Computed values

When the (0001) face of CaN<sub>3</sub>Zr<sub>2</sub> (space group P-3m1) is calculated with r2SCAN, the surface energy is 1.79 J/m².